compound & space group & system & theory & remark & result \\
\hline
HfZrTi$_{6}$Mn$_{4}$ & I4/mmm, tetragonal & P = 15 GPa & PBEsol & - & volume 13.6 A^3/atom \\
Co$_{2}$Al$_{2}$Pb & P$\bar{3}$m1, trigonal & - & HSE06 & doubtful: it includes the strain energy of another functional's geometry & formation energy 0.16 eV per atom \\